According to RPA@r2SCAN, TiPtO4 [P-421m] (remark: doubtful: it includes the strain energy of another functional's geometry) has a relative energy vs. P2/m ordering of -3.472 meV/atom. At the HSE06 level, CsNaOsO4 [I-4] (+2% uniaxial strain along [001], other dimensions held) shows a mean nearest-neighbor separation of 2.070 Å, a distance from oxygen to the closest atom in its first coordination shell of 1.779 Å and a maximum first-shell O–neighbour separation r_max of 1.779 Å. According to r²SCAN, paraelectric LN has an average electron effective mass of 0.62 m₀. According to PBEsol, hexagonal As1 Au1 C2 Mn4 [No. 187] (remark: doubtful) has an electronic density of states near the Fermi level (within about 0.2 eV) of 0.479 states/eV per atom.